Calculated properties

1. 4L-WSe2 with an AbA–BcB–CaC–AbA stacking sequence, planes listed from the bottom, A/B/C for anions, vertical displacement field given as D/ε0, positive values point upward, coordinates frozen, lower vacuum potential subtracted from upper, not counting the external field's own drop: LDA (remark: not checked against measurements) electrostatic potential difference at 2 V/nm (above minus below, excluding the applied field's own drop) 4302.2 mV
2. a parallel bilayer of H-MoTe2 in AbA BcB stacking, sites lettered from the bottom, anions in capitals, in an applied vertical field D/ε0, positive upward, atoms held fixed, steps are vacuum above minus below, without the applied field's own drop: rev-vdW-DF2 (remark: not checked against measurements) electrostatic potential difference at 2 V/nm (above minus below, excluding the applied field's own drop) 2499.1 mV
3. an antiparallel bilayer of WS2 on MoS2 in AbA CbC stacking, sites lettered from the bottom, anions in capitals, strained to a common lattice, in an applied vertical field D/ε0, positive upward, atoms held fixed, steps are vacuum above minus below, without the applied field's own drop: LDA (remark: not checked against measurements) electrostatic potential difference at 2 V/nm (above minus below, excluding the applied field's own drop) 2110.5 mV
4. van der Waals stack of 3 MoSe2 monolayers in AbA/BcB/AbA registry, planes listed from the bottom, A/B/C for anions, vertical displacement field given as D/ε0, positive values point upward, coordinates frozen, lower vacuum potential subtracted from upper, not counting the external field's own drop: LDA (remark: not checked against measurements) electrostatic potential difference at 2 V/nm (above minus below, excluding the applied field's own drop) 3385.7 mV
5. a CuInP2S6-type monolayer of CuInP2S6 in its polar form, the polar form is taken with its dipole pointing up, in an applied vertical field D/ε0, positive upward, atoms held fixed, steps are vacuum above minus below, without the applied field's own drop: PBEsol (remark: not checked against measurements) electrostatic potential difference at 2 V/nm (above minus below, excluding the applied field's own drop) 1449.4 mV
6. bilayer van der Waals heterostructure of MoSe2 on WSe2 with parallel alignment and AbA CaC stacking order, sites lettered from the bottom, anions in capitals, strained to a common lattice, in an applied vertical field D/ε0, positive upward, atoms held fixed, steps are vacuum above minus below, without the applied field's own drop: r²SCAN+rVV10 (remark: not checked against measurements) electrostatic potential difference at 2 V/nm (above minus below, excluding the applied field's own drop) 2232.6 mV
7. stack of 3 MoS2 monolayers arranged AbA, BcB, CaC from bottom to top, planes listed from the bottom, A/B/C for anions, vertical displacement field given as D/ε0, positive values point upward, coordinates frozen, lower vacuum potential subtracted from upper, not counting the external field's own drop: LDA (remark: not checked against measurements) electrostatic potential difference at 2 V/nm (above minus below, excluding the applied field's own drop) 2951.8 mV
8. AbA BcB-stacked WS2 bilayer at 0° twist, planes listed from the bottom, A/B/C for anions, vertical displacement field given as D/ε0, positive values point upward, coordinates frozen, lower vacuum potential subtracted from upper, not counting the external field's own drop: r²SCAN+rVV10 (remark: not checked against measurements) electrostatic potential difference at 2 V/nm (above minus below, excluding the applied field's own drop) 1981.8 mV
9. 2L WSSe (SWSe–SeWS, AbA BcB stacking), planes listed from the bottom, A/B/C for anions, vertical displacement field given as D/ε0, positive values point upward, coordinates frozen, lower vacuum potential subtracted from upper, not counting the external field's own drop: r²SCAN+rVV10 (remark: not checked against measurements) electrostatic potential difference at 2 V/nm (above minus below, excluding the applied field's own drop) 2087.0 mV